1. hydroxyl-covered monoclinic HfO2(-111) with OH densities of 2.3 nm⁻² (terminal) and 2.3 nm⁻² (bridging), Cl atom (in Cl5W; bonded to W; Cl-W 2.28 Å; one of 2 alike) of reacted WCl6 (split into Cl5W (on Hf and O) and Cl (on Hf)), surface concentration Γ = 0.76 nm⁻²: HSE06 ΔSCF on r²SCAN+rVV10 geometries (remark: its lab check passed, but had no case like this; other products may be lower; less sure, as electrons probably drifted into a level that the hole pulls down) binding energy E_b of the chlorine 2p3/2 level with respect to the vacuum level of the surface without adsorbates (calibrated to one measured line) 204.50 eV